First-principles data

HSEsol run on Li2O (space group Fm-3m, no. 225) finished: lattice parameter along the a axis = 4.534 Å; vs experiment: a = 4.61 Å (fluorite)